Calculated properties

non-crystalline In-Zn oxide of metal composition In:Zn = 1:1, Zn atom (bonded to 4 O at 1.91 to 2.25 Å), defect-free, quenched sample 5 | HSE06 on r2SCAN geometries (remark: such values missed their lab check; a learned potential made the glass) | quadrupole coupling C_Q of ⁶⁷Zn: 37.2 MHz
amorphous In-Ga-Zn oxide (In:Ga:Zn = 1:2:1), Zn atom (bonded to 4 O; 3.30 Å from the defect) at interstitial H (charge +1; as a hydroxyl; nearest metals Ga at 2.3 Å, Ga at 2.6 Å, In at 2.7 Å, Ga at 2.8 Å and In at 3.0 Å) | HSE06 on r2SCAN geometries (remark: such values missed their lab check; a learned potential made the glass) | quadrupole coupling C_Q of ⁶⁷Zn: -12.4 MHz
amorphous In-Zn oxide (In:Zn = 1:5), Zn atom (bonded to 4 O; 3.95 Å from the defect) at an O vacancy holding one H (charge +1; as H on metal; the missing O was bonded to 4 Zn; nearest metals Zn at 1.9 Å, Zn at 2.0 Å, Zn at 2.1 Å, Zn at 3.1 Å and Zn at 3.1 Å) | HSE06 on r2SCAN geometries (remark: such values missed their lab check; a learned potential made the glass) | quadrupole coupling C_Q of ⁶⁷Zn: 23.7 MHz
non-crystalline In-Zn oxide of metal composition In:Zn = 1:2, Zn atom (bonded to 4 O at 1.95 to 1.98 Å), defect-free, quenched sample 4 | r2SCAN (remark: such values missed their lab check; a learned potential made the glass) | quadrupole coupling C_Q of ⁶⁷Zn: -10.1 MHz | field-gradient asymmetry η: 0.59
non-crystalline In-Zn oxide of metal composition In:Zn = 1:3, Zn atom (bonded to 4 O; 3.89 Å from the defect) at an O vacancy holding one H (charge +1; as H on metal; the missing O was bonded to 1 In and 3 Zn; nearest metals Zn at 1.8 Å, In at 2.1 Å, Zn at 2.5 Å, Zn at 2.6 Å and Zn at 2.9 Å) | LAK on r2SCAN geometries (remark: such values missed their lab check; a learned potential made the glass) | quadrupole coupling C_Q of ⁶⁷Zn: 14.9 MHz
amorphous InGaZnO_x (In/Ga/Zn molar ratio 1/1/4), Zn atom (neighbours O at 1.94, 2.00 and 2.01 Å; H at 1.57 Å; nearest metal Zn at 2.85 Å; 1.57 Å from the defect) at an O vacancy with one H 3.6 Å away (charge -1; as H on metal; the missing O was bonded to 2 In and 2 Zn; the metals nearest to the vacant site are In at 1.8 Å, In at 2.1 Å, Zn at 2.3 Å, Zn at 2.4 Å and In at 3.5 Å) | r2SCAN (remark: such values missed their lab check; a learned potential made the glass; it may ionize in a larger cell; metals trap two of the electrons, and in HSE06 such forms are almost never as stable as charge +1) | quadrupole coupling C_Q of ⁶⁷Zn: -22.0 MHz | field-gradient asymmetry η: 0.15
amorphous Ga-Zn oxide (Ga:Zn = 1:5), Zn atom (bonded to 4 O; to 5 O without the defect; 3.17 Å from the defect) at an O vacancy holding two H (charge +2; as one H on metal and a hydroxyl; the missing O was bonded to 1 Ga and 3 Zn; nearest metals Ga at 1.7 Å, Zn at 2.1 Å, Zn at 2.1 Å, Zn at 2.3 Å and Zn at 3.4 Å) | HSE06 on r2SCAN geometries (remark: such values missed their lab check; a learned potential made the glass) | quadrupole coupling C_Q of ⁶⁷Zn: -16.8 MHz
amorphous InGaZnO_x (In/Ga/Zn molar ratio 2/1/2), Zn atom (neighbours O at 1.90, 1.94 and 2.06 Å; H at 1.60 Å; nearest metal Ga at 2.93 Å; 1.6 Å from the defect) at interstitial H (charge -1; as H on metal; nearest metals Zn at 1.6 Å, Ga at 1.8 Å, In at 2.8 Å, In at 3.1 Å and In at 3.3 Å) | LAK on r2SCAN geometries (remark: such values missed their lab check; a learned potential made the glass; usually not the lowest form at this charge; the sign means little, as η is near 1) | quadrupole coupling C_Q of ⁶⁷Zn: -21.8 MHz | field-gradient asymmetry η: 0.95
non-crystalline In-Zn oxide of metal composition In:Zn = 2:1, Zn atom (with a share of the trapped electrons; neighbours O at 1.94, 2.05 and 2.08 Å; nearest metal Zn at 2.41 Å; 1.74 Å from the defect) at an O vacancy with one H 3.7 Å away (charge -1; as H on metal; the missing O was bonded to 1 In and 2 Zn; the metals nearest to the vacant site are Zn at 1.7 Å, In at 1.8 Å, Zn at 1.8 Å, Zn at 3.0 Å and In at 3.4 Å) | LAK on r2SCAN geometries (remark: such values missed their lab check; a learned potential made the glass; it may ionize in a larger cell; metals trap two of the electrons, and in HSE06 such forms are almost never as stable as charge +1; the sign means little, as η is near 1) | quadrupole coupling C_Q of ⁶⁷Zn: 12.9 MHz | field-gradient asymmetry η: 0.93
amorphous InGaZnO_x (In/Ga/Zn molar ratio 2/1/3), Zn atom (bonded to 4 O; to 5 O without the defect; 2.36 Å from the defect) at an O vacancy (charge +2; the missing O was bonded to 3 In and 1 Zn; nearest metals In at 2.2 Å, Zn at 2.4 Å, In at 2.4 Å, In at 2.5 Å and Zn at 2.8 Å) | r2SCAN (remark: such values missed their lab check; a learned potential made the glass) | quadrupole coupling C_Q of ⁶⁷Zn: -19.5 MHz | field-gradient asymmetry η: 0.38
amorphous Ga-Zn oxide (Ga:Zn = 5:1), Zn atom (bonded to 5 O at 1.94 to 2.43 Å), defect-free, quenched sample 5 | HSE06 on r2SCAN geometries (remark: such values missed their lab check; a learned potential made the glass) | quadrupole coupling C_Q of ⁶⁷Zn: 21.1 MHz
non-crystalline Ga-Zn oxide of metal composition Ga:Zn = 1:1, Zn atom (bonded to 4 O; 3.02 Å from the defect) at an O vacancy (charge 0; the missing O was bonded to 3 Ga; nearest metals Ga at 1.6 Å, Ga at 1.7 Å, Ga at 2.4 Å, Zn at 3.0 Å and Zn at 3.4 Å) | HSE06 on r2SCAN geometries (remark: such values missed their lab check; a learned potential made the glass) | quadrupole coupling C_Q of ⁶⁷Zn: 20.1 MHz
amorphous In-Zn oxide (In:Zn = 5:1), Zn atom (bonded to 4 O at 1.91 to 2.01 Å), defect-free, quenched sample 6 | HSE06 on r2SCAN geometries (remark: such values missed their lab check; a learned potential made the glass) | quadrupole coupling C_Q of ⁶⁷Zn: 19.0 MHz
amorphous InGaZnO_x (In/Ga/Zn molar ratio 1/3/6), Zn atom (bonded to 4 O at 1.95 to 2.06 Å), defect-free, quenched sample 8 | r2SCAN (remark: such values missed their lab check; a learned potential made the glass) | quadrupole coupling C_Q of ⁶⁷Zn: 8.6 MHz | field-gradient asymmetry η: 0.51
amorphous InGaZnO_x (In/Ga/Zn molar ratio 1/1/2), Zn atom (bonded to 4 O at 1.90 to 2.07 Å), defect-free, quenched sample 8 | r2SCAN (remark: such values missed their lab check; a learned potential made the glass) | quadrupole coupling C_Q of ⁶⁷Zn: 23.5 MHz | field-gradient asymmetry η: 0.81
amorphous InGaZnO_x (In/Ga/Zn molar ratio 2/3/1), Zn atom (bonded to 4 O; 3.79 Å from the defect) at an O vacancy with one H 4.2 Å away (charge -1; as H on metal; the missing O was bonded to 2 In and 2 Ga; the metals nearest to the vacant site are In at 1.6 Å, Zn at 1.8 Å, Ga at 1.9 Å, Ga at 3.1 Å and Ga at 3.6 Å) | r2SCAN (remark: such values missed their lab check; a learned potential made the glass; it may ionize in a larger cell; metals trap two of the electrons, and in HSE06 such forms are almost never as stable as charge +1; the sign means little, as η is near 1) | quadrupole coupling C_Q of ⁶⁷Zn: -13.2 MHz | field-gradient asymmetry η: 0.92